Calculated properties

antipolar o-Hf0.5Zr0.5O2 (Pbca) with 12.5% of cation sites occupied by Gd and 12.5% by Nb, fully relaxed, single Hf12Zr12Gd4Nb4O64 SQS
functional: HSE06 on r2SCAN+rVV10 geometries
remark: not checked against measurements; 4f levels left out
E_HOMO − E_HOMO(polar Pca2_1 phase), anion-aligned: -0.01 eV
CBM relative to the polar Pca21 phase's CBM, anion-aligned: -0.17 eV

monoclinic P21/c phase of ZrO2 with 6.25% of its cations replaced by La, one adjacent cation plane after another along the c axis of the polar phase, and 1.56% of its O atoms removed for charge neutrality, no external stress, supercell composition Zr30La2O63
functional: HSE06 on r2SCAN+rVV10 geometries
remark: not checked against measurements
E_HOMO − E_HOMO(polar Pca2_1 phase), anion-aligned: -0.02 eV
CBM relative to the polar Pca21 phase's CBM, anion-aligned: -0.09 eV

(Ca, Mo)-codoped t-ZrO2 (P42/nmc) with dopants on 3.12% and 3.12% of cation sites, respectively, fully relaxed, single Zr30CaMoO64 SQS
functional: HSE06 on r2SCAN+rVV10 geometries
remark: not checked against measurements
E_HOMO − E_HOMO(polar Pca2_1 phase), anion-aligned: -0.17 eV
CBM relative to the polar Pca21 phase's CBM, anion-aligned: 0.42 eV

antipolar o-ZrO2 (Pbca) with 3.12% of cation sites occupied by In and 3.12% by Nb, fully relaxed, single Zr30InNbO64 SQS
functional: HSE06 on r2SCAN+rVV10 geometries
remark: not checked against measurements
E_HOMO − E_HOMO(polar Pca2_1 phase), anion-aligned: -0.13 eV
CBM relative to the polar Pca21 phase's CBM, anion-aligned: -0.05 eV

yttrium and niobium co-doped ZrO2, monoclinic P21/c polymorph, 6.25% and 6.25% of cation sites respectively, fully relaxed, single Zr28Y2Nb2O64 SQS
functional: HSE06 on r2SCAN+rVV10 geometries
remark: not checked against measurements
E_HOMO − E_HOMO(polar Pca2_1 phase), anion-aligned: -0.02 eV
CBM relative to the polar Pca21 phase's CBM, anion-aligned: -0.11 eV

O-deficient, N-doped monoclinic Hf0.5Zr0.5O2 (P21/c), 3.12% of anion sites holding N and 1.56% of O sites empty for charge neutrality, fully relaxed, single Hf16Zr16O61N2 SQS
functional: HSE06 on r2SCAN+rVV10 geometries
remark: not checked against measurements
E_HOMO − E_HOMO(polar Pca2_1 phase), anion-aligned: -0.11 eV
CBM relative to the polar Pca21 phase's CBM, anion-aligned: 0.24 eV

indium and tantalum co-doped HfO2, monoclinic P21/c polymorph, 3.12% and 3.12% of cation sites respectively, fully relaxed, single Hf30InTaO64 SQS
functional: HSE06 on r2SCAN+rVV10 geometries
remark: not checked against measurements
E_HOMO − E_HOMO(polar Pca2_1 phase), anion-aligned: 0.04 eV
CBM relative to the polar Pca21 phase's CBM, anion-aligned: -0.06 eV

P21/c monoclinic phase of ZrO2 with B dopants at 12.5% of cation sites and charge-neutralizing O vacancies at 3.12% of sites, fully relaxed, single Zr28B4O62 SQS
functional: HSE06 on r2SCAN+rVV10 geometries
remark: not checked against measurements; the polar phase is strongly distorted
E_HOMO − E_HOMO(polar Pca2_1 phase), anion-aligned: -0.11 eV
CBM relative to the polar Pca21 phase's CBM, anion-aligned: -0.04 eV

monoclinic (P21/c) HfO2 with La on 12.5% and Ti on 6.25% of cation sites and compensating vacancies on 3.12% of O sites, fully relaxed, single Hf26La4Ti2O62 SQS
functional: HSE06 on r2SCAN+rVV10 geometries
remark: not checked against measurements; the polar phase is strongly distorted
E_HOMO − E_HOMO(polar Pca2_1 phase), anion-aligned: 0.17 eV
CBM relative to the polar Pca21 phase's CBM, anion-aligned: 0.13 eV

gadolinium and tantalum co-doped ZrO2, monoclinic P21/c polymorph, 12.5% and 12.5% of cation sites respectively, fully relaxed, single Zr24Gd4Ta4O64 SQS
functional: HSE06 on r2SCAN+rVV10 geometries
remark: not checked against measurements; 4f levels left out
E_HOMO − E_HOMO(polar Pca2_1 phase), anion-aligned: -0.04 eV
CBM relative to the polar Pca21 phase's CBM, anion-aligned: -0.24 eV

La-doped orthorhombic Pbcn HfO2 with 12.5% of cation sites doped and charge-compensating O vacancies on 3.12% of O sites, fully relaxed, single Hf28La4O62 SQS
functional: HSE06 on r2SCAN+rVV10 geometries
remark: not checked against measurements
E_HOMO − E_HOMO(polar Pca2_1 phase), anion-aligned: -0.26 eV
CBM relative to the polar Pca21 phase's CBM, anion-aligned: -0.77 eV

antipolar orthorhombic (Pbca) HfO2 with La on 12.5% of the cation sites and Nb on 12.5% of the cation sites, stress-free, one quasi-random Hf24La4Nb4O64 cell
functional: HSE06 on r2SCAN+rVV10 geometries
remark: not checked against measurements
E_HOMO − E_HOMO(polar Pca2_1 phase), anion-aligned: 0.13 eV
CBM relative to the polar Pca21 phase's CBM, anion-aligned: -0.26 eV

tetragonal Hf0.5Zr0.5O2 in P42/nmc with Y at 3.12% and Sc at 3.12% of the cation sites and O vacancies at 1.56% of the O sites for charge neutrality, fully relaxed, single Hf15Zr15YScO63 SQS
functional: HSE06 on r2SCAN+rVV10 geometries
remark: not checked against measurements
E_HOMO − E_HOMO(polar Pca2_1 phase), anion-aligned: -0.11 eV
CBM relative to the polar Pca21 phase's CBM, anion-aligned: 0.55 eV

nonpolar orthorhombic Pbcn polymorph of HfO2 at cation fractions of 12.5% Sc and 12.5% Nb, fully relaxed, single Hf24Sc4Nb4O64 SQS
functional: HSE06 on r2SCAN+rVV10 geometries
remark: not checked against measurements
E_HOMO − E_HOMO(polar Pca2_1 phase), anion-aligned: -0.36 eV
CBM relative to the polar Pca21 phase's CBM, anion-aligned: 0.25 eV

Al/Sc co-doped Hf0.5Zr0.5O2 (6.25/6.25 cat.%, antipolar o-phase, Pbca) with 3.12% of its O sites vacant for charge balance, fully relaxed, single Hf14Zr14Al2Sc2O62 SQS
functional: HSE06 on r2SCAN+rVV10 geometries
remark: not checked against measurements; a more distorted form of the stress-free polar phase is lower
E_HOMO − E_HOMO(polar Pca2_1 phase), anion-aligned: -0.07 eV
CBM relative to the polar Pca21 phase's CBM, anion-aligned: 0.10 eV

baddeleyite-type (P21/c) ZrO2 with Al substituting 6.25% of the cations, dopant-compensating vacancies on 1.56% of the O sites and additional uncompensated vacancies on 1.56% of the O sites, fully relaxed, single Zr30Al2O62 SQS
functional: HSE06 on r2SCAN+rVV10 geometries
remark: not checked against measurements
E_HOMO − E_HOMO(polar Pca2_1 phase), anion-aligned: 0.52 eV
CBM relative to the polar Pca21 phase's CBM, anion-aligned: 0.22 eV

monoclinic (P21/c) ZrO2 with In on 6.25% of the cation sites and Ta on 6.25% of the cation sites, stress-free, one quasi-random Zr28In2Ta2O64 cell
functional: HSE06 on r2SCAN+rVV10 geometries
remark: not checked against measurements
E_HOMO − E_HOMO(polar Pca2_1 phase), anion-aligned: -0.01 eV
CBM relative to the polar Pca21 phase's CBM, anion-aligned: -0.20 eV

Dy-doped, O-deficient tetragonal HfO2 (P42/nmc) with Dy on 18.8% of cation sites and compensating vacancies on 4.69% of O sites, fully relaxed, single Hf26Dy6O61 SQS
functional: HSE06 on r2SCAN+rVV10 geometries
remark: not checked against measurements; the polar phase is strongly distorted; the tetragonal cell is distorted, and is tetragonal only on average; nearer to cubic than to tetragonal; 4f levels left out
E_HOMO − E_HOMO(polar Pca2_1 phase), anion-aligned: 0.07 eV
CBM relative to the polar Pca21 phase's CBM, anion-aligned: 0.39 eV

nonpolar orthorhombic Pbcn polymorph of HfO2 at cation fractions of 12.5% Al and 12.5% Ta, fully relaxed, single Hf24Al4Ta4O64 SQS
functional: HSE06 on r2SCAN+rVV10 geometries
remark: not checked against measurements
E_HOMO − E_HOMO(polar Pca2_1 phase), anion-aligned: -0.22 eV
CBM relative to the polar Pca21 phase's CBM, anion-aligned: -0.12 eV

antipolar o-HfO2 (Pbca) with 6.25% of cation sites occupied by Al and 6.25% by Ta, fully relaxed, single Hf28Al2Ta2O64 SQS
functional: HSE06 on r2SCAN+rVV10 geometries
remark: not checked against measurements
E_HOMO − E_HOMO(polar Pca2_1 phase), anion-aligned: -0.06 eV
CBM relative to the polar Pca21 phase's CBM, anion-aligned: -0.15 eV

P21/c monoclinic phase of ZrO2 with Y dopants at 12.5% of cation sites and charge-neutralizing O vacancies at 3.12% of sites, fully relaxed, single Zr28Y4O62 SQS
functional: HSE06 on r2SCAN+rVV10 geometries
remark: not checked against measurements; a more distorted form of the stress-free polar phase is lower
E_HOMO − E_HOMO(polar Pca2_1 phase), anion-aligned: -0.05 eV
CBM relative to the polar Pca21 phase's CBM, anion-aligned: 0.04 eV

antipolar Pbca-ZrO2 with 18.8% of the host cations replaced by ytterbium and 4.69% of the oxygen sites left vacant to compensate, fully relaxed, single Zr26Yb6O61 SQS
functional: HSE06 on r2SCAN+rVV10 geometries
remark: not checked against measurements; the polar phase is strongly distorted; a more distorted form of the stress-free antipolar phase is lower; 4f levels left out
E_HOMO − E_HOMO(polar Pca2_1 phase), anion-aligned: -0.07 eV
CBM relative to the polar Pca21 phase's CBM, anion-aligned: 0.03 eV

antipolar orthorhombic (Pbca) Hf0.5Zr0.5O2 with Sn on 12.5% of the cation sites, stress-free, one quasi-random Hf14Zr14Sn4O64 cell
functional: HSE06 on r2SCAN+rVV10 geometries
remark: not checked against measurements
E_HOMO − E_HOMO(polar Pca2_1 phase), anion-aligned: -0.11 eV
CBM relative to the polar Pca21 phase's CBM, anion-aligned: -0.08 eV

Nb,N-codoped monoclinic ZrO2 (P21/c) with Nb on 12.5% of cation sites and N on 6.25% of anion sites, fully relaxed, single Zr28Nb4O60N4 SQS
functional: HSE06 on r2SCAN+rVV10 geometries
remark: not checked against measurements
E_HOMO − E_HOMO(polar Pca2_1 phase), anion-aligned: -0.10 eV
CBM relative to the polar Pca21 phase's CBM, anion-aligned: 0.04 eV